DFT results

orthorhombic HfVSi4 (010) surface (Amm2, No. 38), 5.4-Å-thick slab; DFT (r2SCAN); near-Fermi-level density of states (DOS, window half-width ≈ 0.2 eV) 0.638 states/eV per atom
orthorhombic Sr2HfO4 (010) surface (Pbam, No. 55), 15.5-Å-thick slab; PBE0@PBE; calculated band gap 5.0 eV